First-principles data

hybrid DFT (HSE06) gives orthorhombic FePt$_2$ (Immm, no. 71) (remark: doubtful: it relaxed to a cell whose proportions differ from the given one's by over 8%; without LO-TO splitting) a top zone-centre optical mode of 225 1/cm.
hybrid DFT (HSE06) predicts that cubic cesium hexabromohafnate (initial symmetry I4/m) has a theoretical direct gap E$_g$,dir of 4.404 eV.
DFT (r2SCAN) predicts that orthorhombic Ba$_3$Mn$_2$O$_5$ (Immm, no. 71) (remark: not the ground state) has a volume per atom of 16.4 A^3/atom.
DFT (PBEsol) predicts that tetragonal Ti$_4$Ru (I4/m, no. 87) has a formation energy from the elements of -0.32 eV/atom.
DFT (PBEsol) predicts that triclinic ordered CuGa$_{0.5}$Al$_{0.5}$Se$_{0.5}$S$_{1.5}$ (P1, no. 1) has a formation energy from the elements of -0.68 eV/atom.
HISS+SOC predicts that Ba2SSe (R-3m) has a theoretical energy gap of 3.04 eV.
PET-OMat-S (machine-learned potential) predicts that α′-digallium trisulfide (Cc, no. 9) (ε = -1.5% along [010], all other strain components zero) has a softest optical mode frequency at q = 0 (negative if unstable) of 52.67 1/cm.
hybrid DFT (HSE06) predicts that cubic TiCr$_3$N$_4$ (Pm$\bar{3}$m, no. 221) (remark: not the ground state; doubtful: the cell and its end members may not have kept one structure) has a mixing energy relative to TiN and CrN in the Fm$\bar{3}$m structure of -23.21 meV per atom.
r2SCAN+SOC predicts that tetragonal Sr$_4$ZnIn (P4/mmm, no. 123) ([001] axis strained uniaxially by -2.4%) has an average DOS within approximately ±0.2 eV of the Fermi level of 0.737 states/eV per atom, a strain energy of 1.711 meV per atom and a longitudinal stress in uniaxial tension (+) or compression (−) of -0.648 GPa.
DFT (r2SCAN) gives trigonal RbScMgBr$_6$ (P312, no. 149) a theoretical density of 3.318 g/cc, a mean nearest-neighbour (NN) spacing of 2.748 Å, a unit cell dimension a of 6.898 Å, a cell parameter along the c axis of 7.703 Å and an average nearest-neighbor distance at the 6-coordinate Mg site of 2.678 Å.
hybrid DFT (HSE06) predicts that monoclinic SnHf$_4$O$_9$ (C2, no. 5) has a conduction-band effective mass of 1.66 m_0.
DFT (PBEsol) predicts that cubic BaSrAuSb (F$\bar{4}$3m, no. 216) (remark: without LO-TO splitting) has a top zone-centre optical mode of 109 1/cm.
hybrid DFT (HSE06) gives TaNbRu4Pt2 (I4/mmm) a softest optical mode frequency at q = 0 (negative if unstable) of 78.83 1/cm.
hybrid DFT (HSE06) gives NaRuF6 (No. 149) a theoretical energy gap of 3.70 eV.
PET-OMat-S (machine-learned potential) gives monoclinic Cd$_3$HgZn$_2$TeSe$_5$ (Cm, no. 8) a formation energy from the elements of -0.54 eV/atom.
DFT (r2SCAN) gives Pb5SnS4Se2 (P-3m1) (-1.2% biaxial strain in the (11-20) plane) a strain energy of 2.619 meV per atom and an average of the two in-plane principal stresses (tension taken as positive) of -1.305 GPa.
MACE-MPA-0 (machine-learned potential) predicts that cubic Ti$_2$TaSn (Fm$\bar{3}$m, no. 225) has a formation energy from the elements of -0.21 eV/atom.
HISS gives orthorhombic CdMg$_2$STe$_2$ (C222, no. 21) a conduction-band effective mass of 0.18 m_0.
HSE06+BSE gives GaSiO3 (P-31m) an index of refraction at 589 nm (excitons included) of 1.845.
hybrid DFT (HSE06) predicts that tetragonal TiAl$_2$Si (I4/mmm, no. 139) (remark: without LO-TO splitting) has a top zone-centre optical mode of 393 1/cm.
SevenNet-l3i5 (machine-learned potential) predicts that tetragonal NbZn$_2$Ga (P4/mmm, no. 123) has a bulk elastic modulus of 124 GPa.
hybrid DFT (HSE06) gives rhombohedral Sr$_2$CoCu (R3m, no. 160) a net magnetization of 0.48 μ_B/atom.
PET-OMat-S (machine-learned potential) gives hexagonal La$_2$Cu$_2$GeGa (P$\bar{6}$m2, no. 187) (remark: without LO-TO splitting) a top zone-centre optical mode of 200 1/cm.
PET-MAD-S 1.6 (machine-learned potential) gives rhombohedral Rb$_3$NbSeTe$_3$ (R3m, no. 160) ((0001) plane strained biaxially by -2.4%) a strain energy of 3.229 meV per atom and an average of the two in-plane principal stresses (tension taken as positive) of -0.502 GPa.
PET-MAD-S 1.6 (machine-learned potential) predicts that hexagonal ordered BaZnSi$_{0.5}$Sn$_{0.5}$ (P$\bar{6}$m2, no. 187) has a volume per atom of 29.3 A^3/atom.
DFT (r2SCAN) gives rhombohedral RbScTe$_2$ (R$\bar{3}$m, no. 166) (ε = +1% along [1$\bar{1}$00], all other strain components zero) a mean nearest-neighbour (NN) spacing of 3.138 Å, a shortest Te–X distance (X in the first shell) of 2.974 Å and a d$_{max}$ from Te to its first coordination shell of 2.988 Å.
DFT (r2SCAN) predicts that ZnAu2SiS4 (Pmn21) has a direction-averaged optical dielectric constant of 6.800 and an orientationally averaged refractive index in the long-wavelength limit of 2.608.
DFT (PBEsol) predicts that orthorhombic PbCd$_3$Se$_3$Te (Pmm2, no. 25) ((010) plane strained biaxially by +1.5%) (remark: without LO-TO splitting) has a top zone-centre optical mode of 174 1/cm.
hybrid DFT (HSE06) predicts that rhombohedral Sr$_2$AgP (R$\bar{3}$m, no. 166) has a theoretical direct gap E$_g$,dir of 1.148 eV and a hole conductivity effective mass (directional harmonic mean) of 1.369 m_0.
DFT (r2SCAN) predicts that L12 TaRh$_3$ (ε = +2.4% along [001], all other strain components zero) has a mean nearest-neighbour (NN) spacing of 2.732 Å, a shortest Rh–X distance (X in the first shell) of 2.732 Å and a d$_{max}$ from Rh to its first coordination shell of 2.765 Å.
DFT (PBEsol) gives tetragonal ordered ZnSn$_{0.5}$Si$_{0.5}$Sb$_2$ (I$\bar{4}$, no. 82) a C$_{44}$ of 35.78 GPa, a highest Gamma-point phonon wavenumber of the calculated cell of 323.0 1/cm, a Voigt-Reuss-Hill Poisson ratio ν$_{VRH}$ of 0.272, a longitudinal wave speed c$_L$ in a polycrystal of 4.019 km/s, a polycrystalline transverse sound velocity of 2.248 km/s and a θ$_D$^el of 242.5 K.
DFT (r2SCAN) predicts that Ta4CoSi (I422) (-1.6% uniaxial strain along [110]) has a softest optical mode frequency at q = 0 (negative if unstable) of 91.55 1/cm.